isolated Ne⁰–Lu⁰ atom pair, lowest-lying state found, unrestricted orbitals | scalar-relativistic ωB97M-V (remark: unlike r2SCAN's) | Nα − Nβ at R = 0.7 Å 3 | Nα − Nβ at R = 0.8 Å 3
aqueous cleavage of the Si-N bond of Si(SiH3)(NH2)2-NHSiH3 (a cluster model of silicon-rich nitride) by H3PO4, 3 added explicit waters, c(etchant) = 1 mol/L, along the associative path | ωB97M-V/SMD//B3LYP-D4 (remark: this method missed its lab check; no saddle was found, so a constrained structure stands in for it) | free energy of TS1 (Si–O formation with H transfer) relative to the isolated reactants at 25 °C 15.7 kJ/mol | G(TS4) − G(separated reactants) for Si-N cleavage at 25 °C -22.8 kJ/mol
clean TiN(100), reaction Mo(NtBu)2(NMe2)2 → Mo(NtBu)2(NMe2)* + NMe2* (Mo(NtBu)2(NMe2)2 = bis(tert-butylimido)bis(dimethylamido)molybdenum) at a full inhibitor layer of acetylacetone (enol) (bound by Hacac → C5H7O2* + ½ H2; 3.4 per nm²), surface cell area 1.78 nm², p = 10 Pa | transition-state theory on r²SCAN+rVV10 (remark: not checked against measurements; from a constrained structure, not a true saddle; with estimated vibrations) | log10 of the reactive uptake coefficient at 250 °C -43.0
4H-SiC (P63mc), O–P defect pair (OC–PSi), most stable geometry for each charge state | r2SCAN (remark: the pair may not be bound; not checked against measurements) | Ω_rel for q = +3 with EF at the valence-band maximum -0.8 Å3 | V_rel (q = +3, EF = CBM) 0.3 Å3 | change in formation energy per unit tensile biaxial strain in the (001) plane for charge state +3 with the Fermi level at the valence band maximum -128 meV/% | rate of change of the formation energy with uniaxial-stress tensile strain along [100], q = +3, Fermi energy at the valence band edge, lowest value over orientations -82 meV/% | upper limit over orientations of the formation energy vs. tensile strain slope, uniaxial stress along [100], charge +3, Fermi energy at the valence band edge 11 meV/%
non-crystalline InGaZnO4 formed by cooling at 3 kelvin per picosecond, O atom (bonded to 1 Ga and 2 Zn; 3.16 Å from the defect) at interstitial H (charge +1; as a hydroxyl; nearest metals Zn at 2.4 Å, Zn at 2.4 Å, In at 2.6 Å, Zn at 2.7 Å and In at 2.9 Å) | r2SCAN (remark: such values missed their lab check; a learned potential made the glass) | C_Q (e²qQ/h) of ¹⁷O 5.51 MHz | EFG asymmetry parameter η 0.29
β-Ga2O3 (C2/m), C–vacancy defect pair (CO–VO), charge 0, on the Ga site with 4 O at 1.84 to 1.87 Å, the O site with 3 Ga at 1.84 to 1.94 Å and the O site with 4 Ga at 1.87 to 2.07 Å, atom: Ga with 1 C at 1.92 Å and 4 O at 1.93 to 2.15 Å, 1.9 Å from the defect | HSE06 ΔSCF on r²SCAN geometries (remark: such values missed their lab check, which had only other elements) | Ga 2p core-level shift relative to the same site in the perfect crystal -0.60 eV | ΔEB(Ga 2p) relative to the perfect-crystal Ga site average -0.64 eV
Ta in place of one Ru atom 3.0 Å below the Ru(10-10) surface | rev-vdW-DF2 (remark: this method missed its lab check on pure metals) | E_sub (Ta replacing Ru, solid Ta and Ru as references) -0.97 eV | segregation energy relative to the equivalent site 4.6 Å below the surface (negative if this site is favored) -0.22 eV
elementary step CH3CH* + * → CH3* + CH* on Ir(111) | rev-vdW-DF2 | TS bond distance of the cleaving C–C bond 1.85 Å | imaginary frequency of the transition state (magnitude, rigid slab) 480 1/cm | net QTAIM charge on the adsorbate in the transition state -0.22 e | ZPVE correction to the forward barrier height -0.06 eV